Relaxed structures from a DFT study of Mn on Ga's site at the Ga core of the Lomer edge dislocation in GaAs (F-43m)

They can include metastable forms and reference structures, such as a clean host or a free molecule. Learned potentials proposed many of the starting structures, and made any amorphous part.

The defect in the dipole's cell (As280Ga279Mn, charge -2, net moment 4 μB), relaxed in r2SCAN:
560
Lattice="19.9079 -20.1493 -2.0116 19.9108 20.1493 1.9971 0 0 16.0337" pbc="T T T"
Ga 19.948 -18.002 -0.008
As 22.041 -16.565 -0.009
As 18.079 -16.501 -0.007
Ga 24.43 -12.285 -0.01
Ga 20.443 -12.243 -0.007
Ga 16.545 -12.14 -0.007
Ga 12.631 -11.979 -0.005
As 26.504 -10.884 -0.01
As 18.531 -10.752 -0.007
As 22.456 -10.81 -0.008
As 10.615 -10.674 -0.004
As 14.637 -10.677 -0.006
Ga 8.642 -6.667 -0.003
Ga 12.613 -6.661 -0.005
Ga 16.502 -6.55 -0.006
Ga 20.365 -6.47 -0.008
Ga 24.379 -6.462 -0.009
Ga 28.473 -6.385 -0.011
Ga 32.571 -6.387 -0.012
As 10.624 -5.356 -0.004
As 6.731 -5.221 -0.003
As 14.511 -5.207 -0.005
As 18.364 -5.031 -0.007
As 22.319 -5.025 -0.009
As 26.361 -4.976 -0.009
As 34.687 -4.977 -0.013
As 30.523 -4.867 -0.011
Ga 9.392 -1.247 -0.004
Ga 11.825 -1.188 -0.004
Ga 5.56 -0.816 -0.002
Mn 15.481 -0.848 -0.007
Ga 1.542 -0.739 0
Ga 19.647 -0.724 -0.008
Ga 23.72 -0.694 -0.008
Ga 37.32 -0.697 -0.015
Ga 27.8 -0.624 -0.01
Ga 33.246 -0.624 -0.012
As 19.554 -19.403 1.996
Ga 18.297 -15.088 1.997
Ga 22.256 -15.141 1.995
As 20.332 -13.666 1.997
As 24.342 -13.738 1.995
As 16.475 -13.519 1.997
Ga 18.531 -9.356 1.997
Ga 22.458 -9.363 1.995
Ga 26.497 -9.395 1.994
Ga 10.619 -9.329 1.999
Ga 14.629 -9.329 1.998
As 8.61 -8.013 2
As 12.626 -8.013 1.997
As 16.579 -7.929 1.997
As 20.475 -7.901 1.995
As 24.466 -7.925 1.995
As 28.507 -7.883 1.994
Ga 10.642 -4.013 1.995
Ga 6.852 -3.862 2.004
Ga 14.429 -3.844 2.011
Ga 18.164 -3.64 2.026
Ga 22.124 -3.588 1.994
Ga 26.222 -3.516 1.995
Ga 34.822 -3.518 1.991
Ga 30.522 -3.367 1.993
As 8.798 -2.515 2.004
As 12.466 -2.495 1.986
As 5.127 -2.212 2.002
As 16.168 -2.228 1.995
As 20.047 -2.15 1.989
As 24.059 -2.118 1.995
As 36.99 -2.118 1.989
As 28.22 -2.018 1.993
As 32.828 -2.018 1.992
Ga 8.179 1.919 2.004
Ga 12.981 1.947 2
Ga 4.052 2.101 2.004
Ga 17.178 2.065 1.958
Ga 21.181 2.143 1.991
Ga 25.112 2.21 1.994
Ga 35.934 2.211 1.991
Ga 28.788 2.674 1.994
Ga 32.258 2.674 1.991
As 10.577 3.139 2.017
As 6.234 3.47 2.002
As 14.98 3.456 1.999
As 19.085 3.576 1.999
As 23.054 3.643 1.996
As 26.765 3.929 1.995
As 34.281 3.93 1.992
As 30.523 4.272 1.993
Ga 8.593 7.724 2.002
Ga 12.628 7.711 2
Ga 16.708 7.856 1.997
Ga 20.696 7.902 1.996
Ga 24.595 8.008 1.996
Ga 28.511 8.169 1.994
As 10.614 9.241 2.001
As 14.629 9.256 2
As 18.683 9.338 1.997
As 22.608 9.396 1.996
As 26.504 9.472 1.995
Ga 24.648 13.589 1.995
Ga 16.757 13.681 1.999
Ga 20.773 13.676 1.997
As 18.821 15.123 1.998
As 22.788 15.114 1.996
Ga 19.95 -18.002 4
As 22.044 -16.566 3.999
As 18.08 -16.502 4.001
Ga 24.431 -12.285 3.999
Ga 20.444 -12.244 4.001
Ga 16.545 -12.141 4.002
Ga 12.63 -11.98 4.003
As 26.505 -10.883 4
As 18.532 -10.754 4.001
As 22.457 -10.81 4
As 10.615 -10.674 4.003
As 14.637 -10.678 4.002
Ga 8.641 -6.667 4.003
Ga 12.6 -6.678 4.006
Ga 16.5 -6.563 4.005
Ga 20.38 -6.487 4.008
Ga 24.381 -6.463 3.998
Ga 28.474 -6.385 3.998
Ga 32.571 -6.387 3.996
As 10.623 -5.354 3.999
As 6.729 -5.224 4.007
As 14.502 -5.231 4.005
As 18.374 -5.059 4.015
As 22.321 -5.026 3.998
As 26.362 -4.976 3.999
As 34.687 -4.977 3.995
As 30.524 -4.867 3.997
Ga 9.413 -1.233 4.003
Ga 11.85 -1.232 3.995
Ga 15.704 -0.866 3.985
Ga 5.561 -0.818 4.007
Ga 1.542 -0.739 4.008
Ga 19.686 -0.746 3.992
Ga 23.725 -0.697 3.999
Ga 37.32 -0.697 3.994
Ga 27.801 -0.625 3.997
Ga 33.245 -0.624 3.996
As 7.755 0.53 4.006
As 13.495 0.534 3.982
As 3.68 0.695 4.008
As 17.552 0.69 3.993
As 21.582 0.744 3.999
As 25.613 0.827 3.999
As 35.437 0.829 3.995
As 29.279 1.337 3.999
As 31.768 1.336 3.995
Ga 10.595 4.65 4.015
Ga 6.399 4.912 4.008
Ga 14.831 4.901 3.994
Ga 18.882 5.002 3.997
Ga 22.84 5.058 3.999
Ga 26.677 5.302 3.999
Ga 34.372 5.303 3.995
Ga 30.525 5.572 3.997
As 8.569 6.226 4.011
As 12.647 6.21 4.006
As 16.793 6.408 4.004
As 20.805 6.482 4.001
As 24.662 6.63 4
As 28.515 6.834 3.998
As 32.534 6.835 3.996
Ga 10.614 10.745 4.005
Ga 14.638 10.746 4.003
Ga 18.683 10.784 4.001
Ga 22.611 10.791 4
Ga 26.518 10.819 3.999
As 16.673 12.22 4.003
As 24.565 12.218 3.999
As 12.632 12.265 4.004
As 20.669 12.251 4.001
Ga 22.986 16.529 4
Ga 19.011 16.556 4.002
As 21.095 18.003 4.001
As 19.555 -19.403 6.004
Ga 18.298 -15.089 6.005
Ga 22.258 -15.142 6.003
As 20.334 -13.668 6.004
As 24.346 -13.741 6.002
As 16.475 -13.52 6.005
Ga 18.532 -9.362 6.007
Ga 22.462 -9.369 6.007
Ga 26.497 -9.393 6.002
Ga 10.614 -9.335 6.01
Ga 14.627 -9.335 6.008
As 8.609 -8.012 6.008
As 12.622 -8.021 6.01
As 16.578 -7.937 6.008
As 20.478 -7.91 6.01
As 24.466 -7.925 6.003
As 28.507 -7.882 6.002
Ga 10.624 -4.025 6.007
Ga 6.852 -3.859 6.009
Ga 14.394 -3.867 6.007
Ga 18.166 -3.632 6.007
Ga 22.129 -3.595 6.003
Ga 26.222 -3.517 6.003
Ga 34.822 -3.518 5.999
Ga 30.522 -3.368 6.001
As 8.798 -2.508 6.007
As 12.448 -2.511 6.005
As 5.125 -2.212 6.011
As 16.118 -2.22 6.015
As 20.049 -2.148 6.003
As 24.058 -2.118 6.004
As 36.99 -2.117 5.998
As 28.219 -2.018 6.002
As 32.828 -2.018 6.001
Ga 8.192 1.914 6.009
Ga 13.066 1.894 5.994
Ga 4.057 2.1 6.012
Ga 17.182 2.088 5.997
Ga 21.19 2.143 6.003
Ga 25.115 2.21 6.003
Ga 35.935 2.211 5.999
Ga 28.789 2.675 6.003
Ga 32.259 2.674 5.999
As 10.615 3.107 6.007
As 6.242 3.466 6.01
As 14.996 3.465 6.005
As 19.096 3.582 6.005
As 23.059 3.646 6.004
As 26.767 3.93 6.003
As 34.282 3.929 5.999
As 30.524 4.272 6.001
Ga 8.593 7.724 6.014
Ga 12.631 7.712 6.008
Ga 16.709 7.859 6.007
Ga 20.697 7.903 6.005
Ga 24.596 8.008 6.004
Ga 28.511 8.169 6.001
As 10.615 9.24 6.01
As 14.63 9.258 6.009
As 18.684 9.34 6.006
As 22.609 9.397 6.005
As 26.504 9.472 6.003
Ga 24.646 13.587 6.004
Ga 16.757 13.682 6.007
Ga 20.773 13.676 6.005
As 18.821 15.123 6.006
As 22.788 15.114 6.004
Ga 19.95 -18.002 8.009
As 22.044 -16.566 8.008
As 18.08 -16.501 8.01
Ga 24.433 -12.289 8.006
Ga 20.445 -12.247 8.009
Ga 16.544 -12.144 8.01
Ga 12.629 -11.982 8.012
As 26.505 -10.884 8.004
As 18.532 -10.758 8.01
As 22.46 -10.816 8.008
As 10.612 -10.678 8.013
As 14.636 -10.683 8.011
Ga 8.638 -6.671 8.014
Ga 12.6 -6.676 8.012
Ga 16.5 -6.566 8.011
Ga 20.374 -6.479 8.009
Ga 24.381 -6.465 8.007
Ga 28.474 -6.385 8.006
Ga 32.571 -6.387 8.005
As 10.619 -5.358 8.013
As 6.731 -5.221 8.014
As 14.505 -5.228 8.012
As 18.362 -5.045 8.01
As 22.321 -5.027 8.008
As 26.361 -4.976 8.008
As 34.687 -4.977 8.004
As 30.523 -4.867 8.006
Ga 9.408 -1.236 8.013
Ga 11.844 -1.24 8.013
Ga 5.561 -0.818 8.015
Ga 15.686 -0.832 8.011
Ga 1.542 -0.739 8.017
Ga 19.69 -0.746 8.009
Ga 23.726 -0.698 8.009
Ga 37.321 -0.696 8.002
Ga 27.801 -0.625 8.006
Ga 33.245 -0.624 8.005
As 7.756 0.531 8.014
As 13.49 0.528 8.011
As 3.681 0.696 8.016
As 17.556 0.694 8.009
As 21.584 0.745 8.01
As 25.613 0.828 8.008
As 35.437 0.829 8.004
As 29.279 1.337 8.007
As 31.768 1.337 8.004
Ga 10.614 4.627 8.013
Ga 6.404 4.91 8.014
Ga 14.831 4.901 8.011
Ga 18.883 5.002 8.011
Ga 22.842 5.059 8.009
Ga 26.677 5.302 8.007
Ga 34.372 5.302 8.004
Ga 30.525 5.572 8.005
As 8.58 6.215 8.013
As 12.65 6.208 8.012
As 16.795 6.408 8.012
As 20.806 6.482 8.009
As 24.663 6.631 8.008
As 28.515 6.834 8.005
As 32.534 6.834 8.004
Ga 10.615 10.746 8.013
Ga 14.639 10.748 8.013
Ga 18.683 10.785 8.01
Ga 22.611 10.791 8.009
Ga 26.518 10.819 8.007
As 16.673 12.221 8.011
As 24.564 12.218 8.008
As 12.632 12.266 8.013
As 20.67 12.252 8.01
Ga 22.985 16.528 8.009
Ga 19.01 16.556 8.011
As 21.095 18.004 8.009
As 19.554 -19.403 10.013
Ga 18.297 -15.089 10.015
Ga 22.256 -15.142 10.012
As 20.332 -13.667 10.014
As 24.343 -13.74 10.011
As 16.475 -13.52 10.015
Ga 18.532 -9.362 10.013
Ga 22.463 -9.369 10.01
Ga 26.499 -9.396 10.009
Ga 10.614 -9.335 10.016
Ga 14.627 -9.335 10.014
As 8.609 -8.012 10.02
As 12.622 -8.021 10.014
As 16.578 -7.937 10.014
As 20.479 -7.91 10.008
As 24.467 -7.927 10.011
As 28.507 -7.883 10.01
Ga 10.624 -4.025 10.019
Ga 6.852 -3.859 10.018
Ga 14.394 -3.867 10.017
Ga 18.166 -3.632 10.012
Ga 22.129 -3.595 10.014
Ga 26.223 -3.517 10.012
Ga 34.822 -3.518 10.008
Ga 30.522 -3.368 10.01
As 8.798 -2.508 10.019
As 12.448 -2.511 10.021
As 5.125 -2.212 10.019
As 16.118 -2.22 10.006
As 20.049 -2.148 10.016
As 24.058 -2.118 10.014
As 36.99 -2.117 10.006
As 28.219 -2.018 10.011
As 32.827 -2.018 10.009
Ga 8.192 1.914 10.019
Ga 13.066 1.894 10.029
Ga 4.057 2.1 10.021
Ga 17.182 2.088 10.022
Ga 21.19 2.143 10.017
Ga 25.115 2.21 10.013
Ga 35.935 2.211 10.008
Ga 28.789 2.675 10.012
Ga 32.259 2.674 10.008
As 10.615 3.107 10.019
As 6.242 3.466 10.018
As 14.996 3.465 10.018
As 19.096 3.582 10.016
As 23.059 3.646 10.013
As 26.767 3.93 10.012
As 34.282 3.929 10.008
As 30.524 4.273 10.01
Ga 8.594 7.724 10.013
Ga 12.631 7.712 10.017
Ga 16.709 7.859 10.017
Ga 20.697 7.903 10.014
Ga 24.596 8.009 10.013
Ga 28.508 8.166 10.011
As 10.615 9.24 10.016
As 14.63 9.258 10.016
As 18.684 9.34 10.014
As 22.608 9.397 10.013
As 26.504 9.473 10.012
Ga 24.647 13.589 10.012
Ga 16.757 13.682 10.016
Ga 20.772 13.676 10.014
As 18.821 15.123 10.015
As 22.787 15.114 10.013
Ga 19.948 -18.002 12.017
As 22.041 -16.566 12.016
As 18.078 -16.502 12.019
Ga 24.43 -12.286 12.015
Ga 20.444 -12.244 12.018
Ga 16.544 -12.141 12.019
Ga 12.63 -11.98 12.021
As 26.504 -10.884 12.014
As 18.531 -10.754 12.019
As 22.457 -10.81 12.017
As 10.614 -10.674 12.023
As 14.637 -10.678 12.021
Ga 8.641 -6.667 12.025
Ga 12.601 -6.677 12.017
Ga 16.5 -6.564 12.017
Ga 20.38 -6.487 12.009
Ga 24.382 -6.464 12.016
Ga 28.474 -6.386 12.014
Ga 32.571 -6.387 12.014
As 10.623 -5.354 12.026
As 6.729 -5.224 12.02
As 14.502 -5.23 12.019
As 18.375 -5.06 12.004
As 22.322 -5.027 12.018
As 26.362 -4.976 12.016
As 34.687 -4.977 12.012
As 30.524 -4.867 12.014
Ga 9.413 -1.233 12.023
Ga 11.85 -1.232 12.03
Ga 15.705 -0.866 12.036
Ga 5.561 -0.818 12.023
Ga 1.542 -0.739 12.025
Ga 19.686 -0.746 12.026
Ga 23.725 -0.697 12.02
Ga 37.32 -0.697 12.011
Ga 27.801 -0.624 12.015
Ga 33.245 -0.624 12.014
As 7.755 0.53 12.023
As 13.496 0.534 12.041
As 3.68 0.695 12.025
As 17.553 0.691 12.026
As 21.583 0.744 12.021
As 25.613 0.827 12.017
As 35.437 0.829 12.012
As 29.279 1.337 12.016
As 31.768 1.337 12.013
Ga 10.595 4.649 12.011
Ga 6.399 4.911 12.022
Ga 14.831 4.901 12.029
Ga 18.882 5.002 12.024
Ga 22.84 5.058 12.019
Ga 26.676 5.302 12.017
Ga 34.371 5.302 12.013
Ga 30.524 5.572 12.015
As 8.569 6.226 12.016
As 12.647 6.21 12.019
As 16.793 6.408 12.02
As 20.805 6.482 12.017
As 24.662 6.631 12.017
As 28.514 6.834 12.016
As 32.533 6.834 12.014
Ga 10.614 10.745 12.021
Ga 14.638 10.746 12.022
Ga 18.682 10.784 12.019
Ga 22.61 10.79 12.017
Ga 26.518 10.819 12.017
As 16.673 12.22 12.02
As 24.564 12.217 12.015
As 12.632 12.265 12.021
As 20.669 12.251 12.018
Ga 22.985 16.528 12.017
Ga 19.01 16.556 12.019
As 21.095 18.004 12.018
As 19.554 -19.403 14.021
Ga 18.297 -15.088 14.023
Ga 22.255 -15.141 14.02
As 20.331 -13.666 14.022
As 24.342 -13.738 14.02
As 16.475 -13.519 14.023
Ga 18.531 -9.356 14.022
Ga 22.458 -9.363 14.021
Ga 26.497 -9.395 14.019
Ga 30.521 -9.405 14.018
Ga 10.619 -9.329 14.027
Ga 14.629 -9.329 14.024
As 8.61 -8.013 14.028
As 12.626 -8.013 14.027
As 16.579 -7.929 14.026
As 20.475 -7.901 14.023
As 24.466 -7.926 14.02
As 28.506 -7.883 14.019
Ga 10.642 -4.013 14.031
Ga 6.852 -3.862 14.024
Ga 14.43 -3.843 14.013
Ga 18.164 -3.641 13.993
Ga 22.125 -3.588 14.022
Ga 26.222 -3.516 14.02
Ga 34.822 -3.518 14.016
Ga 30.522 -3.367 14.018
As 8.799 -2.515 14.021
As 12.466 -2.494 14.039
As 5.127 -2.212 14.028
As 16.169 -2.228 14.026
As 20.047 -2.151 14.029
As 24.059 -2.118 14.023
As 36.99 -2.117 14.015
As 28.22 -2.018 14.019
As 32.828 -2.018 14.018
Ga 8.18 1.918 14.025
Ga 12.982 1.947 14.023
Ga 4.053 2.101 14.029
Ga 21.182 2.143 14.029
Ga 25.112 2.209 14.022
Ga 35.934 2.211 14.016
Ga 28.788 2.674 14.021
Ga 32.258 2.674 14.017
As 10.578 3.139 14.009
As 6.234 3.469 14.027
As 14.98 3.456 14.023
As 19.085 3.576 14.022
As 23.054 3.643 14.022
As 26.765 3.929 14.021
As 34.281 3.929 14.017
As 30.523 4.272 14.019
Ga 8.593 7.724 14.025
Ga 12.628 7.711 14.025
Ga 16.708 7.856 14.026
Ga 20.696 7.902 14.023
Ga 24.595 8.008 14.021
Ga 28.511 8.169 14.02
As 10.614 9.241 14.025
As 14.629 9.256 14.025
As 18.683 9.338 14.023
As 22.608 9.396 14.021
As 26.504 9.472 14.02
Ga 24.645 13.587 14.019
Ga 16.757 13.681 14.024
Ga 20.772 13.676 14.023
As 18.821 15.123 14.023
As 22.787 15.114 14.022
Ga 17.178 2.065 14.061
As 7.752 0.534 16.031
As 13.384 0.645 16.029
As 17.495 0.626 16.026
As 3.678 0.695 16.033
As 21.574 0.733 16.026
As 25.612 0.826 16.025
As 35.437 0.829 16.021
As 29.279 1.336 16.024
As 31.769 1.337 16.021
Ga 10.598 4.644 16.03
Ga 6.398 4.912 16.031
Ga 14.824 4.893 16.028
Ga 18.88 4.996 16.027
Ga 22.84 5.058 16.026
Ga 26.676 5.302 16.025
Ga 34.371 5.303 16.021
Ga 30.524 5.572 16.023
As 8.57 6.223 16.03
As 12.644 6.209 16.029
As 16.79 6.402 16.028
As 20.803 6.479 16.026
As 24.662 6.63 16.025
As 28.514 6.834 16.024
As 32.534 6.835 16.022
Ga 14.638 10.746 16.029
Ga 18.683 10.784 16.027
Ga 22.611 10.791 16.026
Ga 26.518 10.819 16.025
As 16.673 12.219 16.028
As 24.565 12.218 16.024
As 12.632 12.264 16.029
As 20.669 12.251 16.026
Ga 22.986 16.529 16.026
Ga 19.011 16.556 16.027
As 21.095 18.003 16.026
